Computed values

crystal, space group, case, method, calculated band-gap energy [eV]
Pb3Si2C(100) surface, I-4m2, 6.2 Å film, RPBE, 0.00